## Hf2TaSe4Te2 in #156
r2SCAN+rVV10 results
electronic density of states near the Fermi level (within about 0.2 eV): 0.352 states/eV per atom